Calculated properties

compound & space group & theory & remark & result \\
\hline
YAu$_2$Si$_2$ & I4/mmm & PET-OMAD-S (machine-learned potential) & - & elastic constant C44 52.47 GPa; Poisson's ratio (Hill average) 0.335; longitudinal speed of sound in a polycrystal 4.285 km/s; transverse speed of sound in a polycrystal 2.135 km/s; elastic Debye temperature 272.2 K \\
In$_3$GaP$_3$Bi & Cm & DFT (LDA) & doubtful: it includes the strain energy of another functional's geometry & formation energy -0.09 eV per atom \\